Computed values

Crystal	Symmetry	Theory	Volume [Å³/atom]
Ni2NbSi	Pm	r2SCAN	13
SrRuO5	P-1	r2SCAN	16
Pd3Te2	R32	r2SCAN+rVV10	21
AuZn2Bi	P4/nmm	r2SCAN+rVV10	21